{"compound": "TaMoSi", "space_group": "Pnma", "system": "(100) surface, 6.8 Å film", "method": "DFT (r2SCAN)", "work function [eV]": 3.64}
{"compound": "AgAuScY", "space_group": "F-43m", "system": "(110) surface plane, 9.8 Å thick film", "method": "r2SCAN+D3(BJ)-ATM", "work function [eV]": 3.44}
{"compound": "Rh3Mn2Ge", "system": "slab model of the (010) surface, thickness: approx. 13 Å, indexing: ordered cell", "method": "DFT (r2SCAN)", "work function [eV]": 4.64}
{"compound": "PdTiSi", "space_group": "Pnma", "system": "(010) surface plane, 5.6 Å thick film", "method": "DFT (r2SCAN)", "work function [eV]": 4.49}
{"compound": "IrRu3Hf4", "space_group": "I4/mmm", "system": "(100) surface plane, 6.8 Å thick film", "method": "DFT (r2SCAN)", "work function [eV]": 4.43}
{"compound": "Ir8W", "space_group": "I4/mmm", "system": "(001) surface plane, 5.8 Å thick film", "method": "HISS", "work function [eV]": 5.40}
{"compound": "CuPdBaSb2", "space_group": "P4/nmm", "system": "(100) surface plane, 7.0 Å thick film", "method": "TM", "work function [eV]": 3.91}
{"compound": "ZrTi2Ru3", "space_group": "P4/mmm", "system": "(110) surface, 4.4 Å film", "method": "DFT (PBEsol)", "work function [eV]": 4.30}
{"compound": "Pd3Se", "space_group": "I-4", "system": "(110) surface, 14.3 Å film", "method": "DFT (LDA)", "work function [eV]": 4.90}
{"compound": "Al2AgTi", "space_group": "P4mm", "system": "(110) surface plane, 6.3 Å thick film", "method": "hybrid DFT (HSE06)", "work function [eV]": 4.16}
{"compound": "Ti2TaC3", "space_group": "P-3m1", "system": "(11-20) surface plane, 9.2 Å thick film", "method": "hybrid DFT (HSE06)", "work function [eV]": 3.92}
{"compound": "In5Ge", "system": "slab model of the (010) surface, around 8 angstroms thick, outermost indium swapped out for tin", "method": "DFT (LDA)", "remark": "doubtful", "work function [eV]": 3.98}